First-principles data

At the HSE06 hybrid DFT level, rhombohedral Ca4NiO6 (R-3c) shows a calculated minimum vertical gap between the valence and conduction bands of 3.03 eV and a calculated energy gap including spin-orbit interaction of 3.03 eV.
According to HSE06 hybrid DFT, orthorhombic Sr2Pb2YCu3O8 (Pmna) has a calculated minimum vertical gap between the valence and conduction bands of 2.46 eV and a calculated energy gap including spin-orbit interaction of 2.40 eV.
At the r2SCAN meta-GGA level, LaP3O9 (Cc) shows a calculated minimum vertical gap between the valence and conduction bands of 6.00 eV.
According to HSE06 hybrid DFT, tetragonal Tl2ReBr2Cl4 (I4/mmm) has a calculated minimum vertical gap between the valence and conduction bands of 2.90 eV.